Simulation summary

When Fe on the Ga site neighboring Zn on the Ga site in GaN (charge -1, spin 5/2, about Cs symmetry, nucleus: Ga with 4 N at 1.91 to 1.96 Å, 3.16 Å from the atom with the most spin, mean of 2 alike) is calculated with DD-PBE0 on HSE06 geometries, the quadrupole coupling eQVzz/h of ⁶⁹Ga is -9.73 MHz and the net spin on the atom (in its Voronoi cell) is 0.014 electrons.

We ran PBEsol on HSE06 geometries on Os on Ga's site in β-Ga2O3 (space group C2/m) (charge +2, spin 3/2, on the Ga site with 6 O at a mean 2.00 Å, about Cs symmetry, nucleus: Ga with 4 O at 1.81 to 1.90 Å, 3.41 Å from the atom with the most spin, mean of 2 alike) and found that its quadrupole coupling eQVzz/h of ⁶⁹Ga is 26.1 MHz and its net spin on the atom (in its Voronoi cell) is 0.010 electrons.